We ran r2SCAN on La₄FeAg [C2/c] and found that its number of 4d electrons per silver atom in filled states is 9.7 and its E_F-referenced center of mass of the occupied Ag 4d partial DOS is -5.07 eV.
We ran r2SCAN on La2Bi2O7 [P21] and found that its number of 6p electrons per bismuth atom in filled states is 1.2, its occupied Bi 6p band center relative to the valence band maximum is -4.35 eV, its number of 2p electrons per oxygen atom in filled states is 4.9 and its occupied O 2p band center relative to the valence band maximum is -2.73 eV.
When LaZn2Ga [P63/mmc] is calculated with r2SCAN, the number of 4s electrons per gallium atom in filled states is 1.4, the E_F-referenced center of mass of the occupied Ga 4s partial DOS is -6.72 eV, the number of 4p electrons per gallium atom in filled states is 3.1 and the E_F-referenced center of mass of the occupied Ga 4p partial DOS is -2.55 eV.
When Cu2CoSnS4 [I-42m] is calculated with r2SCAN, the number of 5p electrons per tin atom in filled states is 2.0, the number of 3p electrons per sulfur atom in filled states is 4.8 and the occupied S 3p band center relative to the valence band maximum is -4.19 eV.
We ran r2SCAN on CaTiSb(PO₄)₃ [R3c] and found that its number of 3p electrons per phosphorus atom in filled states is 1.0, its occupied P 3p band center relative to the valence band maximum is -5.52 eV, its number of 2p electrons per oxygen atom in filled states is 5.0 and its occupied O 2p band center relative to the valence band maximum is -3.33 eV.
When YNiAuSi₂ [I-4m2] is calculated with r2SCAN, the number of 4d electrons per yttrium atom in filled states is 2.2, the E_F-referenced center of mass of the occupied Y 4d partial DOS is -2.91 eV, the number of 3d electrons per nickel atom in filled states is 8.9, the E_F-referenced center of mass of the occupied Ni 3d partial DOS is -1.86 eV, the number of 5d electrons per gold atom in filled states is 9.5 and the E_F-referenced center of mass of the occupied Au 5d partial DOS is -6.25 eV.
We ran r2SCAN on La₂Ir₄GaGe₃ [P-4m2] and found that its number of 4p electrons per germanium atom in filled states is 2.8 and its E_F-referenced center of mass of the occupied Ge 4p partial DOS is -3.99 eV.
When BaRhGa [P4/nmm] is calculated with r2SCAN+rVV10, the number of 4p electrons per gallium atom in filled states is 2.5 and the E_F-referenced center of mass of the occupied Ga 4p partial DOS is -2.19 eV.